{"formula": "CuNiScMg", "sg": "F-43m", "case": "Hf-on-Sc substitution (HfSc), 1 in 8", "xc": "r²SCAN+rVV10", "electronic DOS in a window of about ±0.4 eV centered on the Fermi energy [states/eV per atom]": 0.620}
{"formula": "Ti8FeCo7", "sg": "Cmmm", "case": "middle pair", "xc": "r²SCAN", "electronic DOS in a window of about ±0.4 eV centered on the Fermi energy [states/eV per atom]": 0.573, "spin polarization around the Fermi energy [%]": 60.67, "total magnetic moment per cell [μ_B]": 12.32, "highest spin magnetic moment among all atomic sites [μ_B]": 1.435, "pair interaction energy (negative = attractive) [eV]": 0.010}
{"formula": "ZnCu3F8", "sg": "Cm", "case": "Ag-on-Cu substitution (AgCu) (site 2 of 3), 1 in 9", "xc": "LDA+U", "remark": "doubtful: the cells may be in different spin or electronic states, so their differences needn't come from the stated change", "electronic DOS in a window of about ±0.4 eV centered on the Fermi energy [states/eV per atom]": 0.092, "spin polarization around the Fermi energy [%]": -4.61, "total magnetic moment per cell [μ_B]": 7.003}
{"formula": "Cu4PtTi", "sg": "F-43m", "xc": "r²SCAN", "electronic DOS in a window of about ±0.4 eV centered on the Fermi energy [states/eV per atom]": 0.475}
{"formula": "PtIr5Mo2", "sg": "Amm2", "case": "neutral Pt on the Ir site (PtIr) (site 3 of 3), 32-atom cell", "xc": "r²SCAN", "electronic DOS in a window of about ±0.4 eV centered on the Fermi energy [states/eV per atom]": 0.738}
{"formula": "Ag3Ni5", "sg": "Cmmm", "xc": "AM05+SOC", "electronic DOS in a window of about ±0.4 eV centered on the Fermi energy [states/eV per atom]": 1.507, "highest spin magnetic moment among all atomic sites [μ_B]": 0.467, "magnitude of the largest atomic orbital magnetic moment [μ_B]": 0.053}
{"formula": "Pt2ZrSe4Te2", "sg": "P3m1", "case": "neutral Se on the Te site (SeTe) (next to 3 Pt), 36-atom cell", "xc": "rVV10", "electronic DOS in a window of about ±0.4 eV centered on the Fermi energy [states/eV per atom]": 0.288}
{"formula": "Ba2Pt3Ga", "sg": "Pmm2", "case": "Ge substituting for Ga, 1 in 4", "xc": "LDA", "electronic DOS in a window of about ±0.4 eV centered on the Fermi energy [states/eV per atom]": 0.504}
{"formula": "InCu2Ca5", "sg": "Fmmm", "case": "Zn-on-In substitution (ZnIn), 1 in 4", "xc": "GGA-PBEsol", "electronic DOS in a window of about ±0.4 eV centered on the Fermi energy [states/eV per atom]": 0.692}
{"formula": "AgCo7Ta4", "sg": "R-3m", "case": "neutral Co vacancy (VCo) (next to 6 Co), 36-atom cell", "xc": "r²SCAN", "electronic DOS in a window of about ±0.4 eV centered on the Fermi energy [states/eV per atom]": 1.017, "spin polarization around the Fermi energy [%]": -1.48, "highest spin magnetic moment among all atomic sites [μ_B]": 1.764}
{"formula": "ZrHfCS", "sg": "P-6m2", "case": "Ge-on-C substitution (GeC), 1 in 8", "xc": "GGA-PBEsol", "electronic DOS in a window of about ±0.4 eV centered on the Fermi energy [states/eV per atom]": 0.227}
{"formula": "infinite-layer NiLaO2", "case": "Ba-on-La substitution (BaLa), 1 in 8", "xc": "GGA-PBEsol", "electronic DOS in a window of about ±0.4 eV centered on the Fermi energy [states/eV per atom]": 0.302, "spin polarization around the Fermi energy [%]": -10.69}
{"formula": "In2Pd4LaSr9", "sg": "C2/m", "case": "far pair", "xc": "HSE06", "electronic DOS in a window of about ±0.4 eV centered on the Fermi energy [states/eV per atom]": 0.483}
{"formula": "In8RhLa2", "sg": "Cmmm", "xc": "OFR2", "electronic DOS in a window of about ±0.4 eV centered on the Fermi energy [states/eV per atom]": 0.418}
{"formula": "MnFePd3Ni3", "sg": "P4mm", "xc": "WC", "electronic DOS in a window of about ±0.4 eV centered on the Fermi energy [states/eV per atom]": 0.739, "spin polarization around the Fermi energy [%]": -32.91, "highest spin magnetic moment among all atomic sites [μ_B]": 3.643}
{"formula": "Au3SnTa12", "sg": "Fm-3", "xc": "optB88-vdW", "electronic DOS in a window of about ±0.4 eV centered on the Fermi energy [states/eV per atom]": 0.929}
{"formula": "YB4", "sg": "P4/mbm", "case": "N substituting for B (site 1 of 3), 1 in 32", "xc": "BEEF-vdW", "electronic DOS in a window of about ±0.4 eV centered on the Fermi energy [states/eV per atom]": 0.133}
{"formula": "GaTi6Si", "sg": "P-6m2", "case": "Al-on-Si substitution (AlSi), 1 in 6", "xc": "HSE06", "electronic DOS in a window of about ±0.4 eV centered on the Fermi energy [states/eV per atom]": 0.482}
{"formula": "Al2Rh2FeMnTi2", "sg": "P-4m2", "case": "neutral Rh vacancy (VRh) (site 1 of 2), 32-atom cell", "xc": "GGA-PBEsol", "electronic DOS in a window of about ±0.4 eV centered on the Fermi energy [states/eV per atom]": 0.874, "spin polarization around the Fermi energy [%]": -42.38, "total magnetic moment per cell [μ_B]": 4.118, "highest spin magnetic moment among all atomic sites [μ_B]": 1.116}
{"formula": "GaMn2Cr", "sg": "Fm-3m", "case": "neutral Mn vacancy (VMn), 32-atom cell", "xc": "vdW-DF-cx", "remark": "doubtful", "electronic DOS in a window of about ±0.4 eV centered on the Fermi energy [states/eV per atom]": 0.901, "spin polarization around the Fermi energy [%]": -55.53}
{"formula": "Sc2Ge", "sg": "P4/nmm", "case": "Bi substituting for Ge, 1 in 8", "xc": "WC", "electronic DOS in a window of about ±0.4 eV centered on the Fermi energy [states/eV per atom]": 0.909}
{"formula": "Sr2Rh4Sn3Sb", "sg": "P-4m2", "case": "neutral Sn vacancy (4-fold site), 30-atom cell", "xc": "r²SCAN+SOC", "electronic DOS in a window of about ±0.4 eV centered on the Fermi energy [states/eV per atom]": 0.560}
{"formula": "Ga5IrZr3", "sg": "P31m", "case": "Al-on-Ga substitution (AlGa) (12-fold site), 1 in 15", "xc": "r²SCAN", "electronic DOS in a window of about ±0.4 eV centered on the Fermi energy [states/eV per atom]": 0.408}
{"formula": "NbSe2", "sg": "Cm", "case": "Sb substituting for Se (site 2 of 2), 1 in 24", "xc": "rVV10", "remark": "doubtful: the cells may differ in a second way, such as a distortion that only some of them made, so their differences needn't come from the stated change", "electronic DOS in a window of about ±0.4 eV centered on the Fermi energy [states/eV per atom]": 0.721}